Computed values

- crystalline W3TaN4/HfO2 interface, interfacial oxygen 2 nm⁻²: r2SCAN with HSE06 band edges (remark: a learned potential made the glass; doubtful) p-type Schottky barrier height 3.019 eV
- Si0.8Nb0.2O2.1 on top of 4H-SiC: r2SCAN with hybrid band edges (remark: a learned potential made the glass) hole tunneling barrier 3.111 eV
- crystalline HfZrN2 on amorphous HfSiO4 with 2 O/nm² between them: r2SCAN with HSE06 band edges (remark: a learned potential made the glass; doubtful) p-type Schottky barrier height 4.763 eV
- RuSb/ZrO2 interface: r2SCAN with HSE06 band edges (remark: a learned potential made the glass; doubtful) p-type Schottky barrier height 3.097 eV
- crystalline Au3Ta/HfO2 interface, interfacial oxygen 4.5 nm⁻²: r2SCAN with HSE06 band edges (remark: a learned potential made the glass; doubtful) p-type Schottky barrier height 2.569 eV
- largely disordered AlBa on amorphous ZrO2 with 2 O/nm² between them: r2SCAN with HSE06 band edges (remark: a learned potential made the glass; doubtful) p-type Schottky barrier height 4.387 eV
- largely disordered Ca/HfSiO4 interface, interfacial oxygen 2 nm⁻²: r2SCAN with HSE06 band edges (remark: a learned potential made the glass; doubtful) p-type Schottky barrier height 5.08 eV
- NbSc on amorphous Al2O3: r2SCAN with HSE06 band edges (remark: a learned potential made the glass; doubtful) p-type Schottky barrier height 4.904 eV
- crystalline AlCu on amorphous HfO2: r2SCAN with HSE06 band edges (remark: a learned potential made the glass; doubtful) p-type Schottky barrier height 4.291 eV
- AlMo on amorphous HfO2: r2SCAN with HSE06 band edges (remark: a learned potential made the glass; doubtful) p-type Schottky barrier height 4.18 eV
- ZrSi2 (021) (Cmcm) deposited on TlBiS2 (0001) (R-3m): r2SCAN+rVV10 with HSE06 band edges (remark: this method failed a lab check: a barrier's change between two metals on one substrate) p-type Schottky barrier height 0.35 eV
- Si0.9Mg0.1O1.9 on top of GaN: r2SCAN with hybrid band edges (remark: a learned potential made the glass) hole tunneling barrier 1.845 eV